Computed values

PdIn₆Sb₂ (#189) was studied in r2SCAN+rVV10, where its unscreened intraband plasma energy equals 5.03 eV, its smallest principal value of unscreened ħω_p equals 4.89 eV, its energy of the lowest plasmon mode equals 12.39 eV, its −ε_1/ε_2 at 633 nm equals 0.86, its fraction of incident sunlight absorbed by an opaque specimen equals 24 % and its VLT (10 nm film) equals 14 %.
BaIrSi (#64) was studied in r²SCAN, where its unscreened intraband plasma energy equals 2.73 eV, its smallest principal value of unscreened ħω_p equals 0.98 eV, its energy of the lowest plasmon mode equals 11.26 eV, its fraction of incident sunlight absorbed by an opaque specimen equals 56 %, its VLT (10 nm film) equals 48 % and its bandwidth of hyperbolic dispersion equals 0.00 eV.